DFT results

[r²SCAN] Ga6MgY (P4/mmm): Drude plasma frequency = 7.33 eV, vF,rms = 9.89 ×10⁵ m/s, ρ0λ product = 9.40 ×10⁻¹⁶ Ω m², plasma frequency along the direction where it is lowest = 7.25 eV, largest intraband plasma frequency = 7.51 eV, ρ × λ (best axis) = 8.89 ×10⁻¹⁶ Ω m²
[r2SCAN+rVV10] BiAg (P63/mmc): Drude plasma frequency = 7.58 eV, vF,rms = 11.4 ×10⁵ m/s, ρ0λ product = 10.2 ×10⁻¹⁶ Ω m², plasma frequency along the direction where it is lowest = 7.50 eV, largest intraband plasma frequency = 7.76 eV, ρ × λ (best axis) = 9.82 ×10⁻¹⁶ Ω m²
[r²SCAN] Zn8Mg4La (I4/mmm): Drude plasma frequency = 5.00 eV, vF,rms = 8.50 ×10⁵ m/s, ρ0λ product = 18.1 ×10⁻¹⁶ Ω m², plasma frequency along the direction where it is lowest = 4.27 eV, largest intraband plasma frequency = 6.20 eV, ρ × λ (best axis) = 12.3 ×10⁻¹⁶ Ω m²
[r²SCAN] YBCO (Ba2YCu3O7): Drude plasma frequency = 2.26 eV, vF,rms = 3.74 ×10⁵ m/s, ρ0λ product = 37.3 ×10⁻¹⁶ Ω m², plasma frequency along the direction where it is lowest = 0.48 eV, largest intraband plasma frequency = 3.39 eV, ρ × λ (best axis) = 17.5 ×10⁻¹⁶ Ω m²; vs expt.: plasma energy 3.1 eV (300 K, optical reflectance and EELS)
[r²SCAN] AlZr3B4 (Pmmm): Drude plasma frequency = 3.53 eV, vF,rms = 4.78 ×10⁵ m/s, ρ0λ product = 20.0 ×10⁻¹⁶ Ω m², plasma frequency along the direction where it is lowest = 3.01 eV, largest intraband plasma frequency = 3.88 eV, ρ × λ (best axis) = 16.3 ×10⁻¹⁶ Ω m²
[r²SCAN] Sn2ZnPt2RhY3 (Amm2): Drude plasma frequency = 3.58 eV, vF,rms = 3.84 ×10⁵ m/s, ρ0λ product = 17.0 ×10⁻¹⁶ Ω m², plasma frequency along the direction where it is lowest = 2.76 eV, largest intraband plasma frequency = 4.51 eV, ρ × λ (best axis) = 10.2 ×10⁻¹⁶ Ω m²
[r²SCAN] AgCu4Sr2As3 (P-4m2): Drude plasma frequency = 3.28 eV, vF,rms = 5.53 ×10⁵ m/s, ρ0λ product = 28.2 ×10⁻¹⁶ Ω m², plasma frequency along the direction where it is lowest = 1.65 eV, largest intraband plasma frequency = 3.84 eV, ρ × λ (best axis) = 21.4 ×10⁻¹⁶ Ω m²
[r²SCAN] RhZr6N (P-1): Drude plasma frequency = 2.62 eV, vF,rms = 2.79 ×10⁵ m/s, ρ0λ product = 21.6 ×10⁻¹⁶ Ω m², plasma frequency along the direction where it is lowest = 2.20 eV, largest intraband plasma frequency = 3.09 eV, ρ × λ (best axis) = 16.2 ×10⁻¹⁶ Ω m²
[r²SCAN] AuPd5Sb (P4/mmm): Drude plasma frequency = 5.87 eV, vF,rms = 7.21 ×10⁵ m/s, ρ0λ product = 11.0 ×10⁻¹⁶ Ω m², plasma frequency along the direction where it is lowest = 5.60 eV, largest intraband plasma frequency = 6.38 eV, ρ × λ (best axis) = 9.70 ×10⁻¹⁶ Ω m²
[r²SCAN] Zn2Cu8Mn (P-1): Drude plasma frequency = 5.43 eV, vF,rms = 7.10 ×10⁵ m/s, ρ0λ product = 12.6 ×10⁻¹⁶ Ω m², plasma frequency along the direction where it is lowest = 4.29 eV, largest intraband plasma frequency = 6.34 eV, ρ × λ (best axis) = 9.70 ×10⁻¹⁶ Ω m²
[r²SCAN] Al3IrY4 (Pmm2): Drude plasma frequency = 2.99 eV, vF,rms = 3.36 ×10⁵ m/s, ρ0λ product = 19.6 ×10⁻¹⁶ Ω m², plasma frequency along the direction where it is lowest = 1.53 eV, largest intraband plasma frequency = 3.96 eV, ρ × λ (best axis) = 11.6 ×10⁻¹⁶ Ω m²
[r²SCAN] Hf2ZrCo3 (Cmmm): Drude plasma frequency = 4.46 eV, vF,rms = 5.38 ×10⁵ m/s, ρ0λ product = 13.9 ×10⁻¹⁶ Ω m², plasma frequency along the direction where it is lowest = 4.19 eV, largest intraband plasma frequency = 4.67 eV, ρ × λ (best axis) = 13.0 ×10⁻¹⁶ Ω m²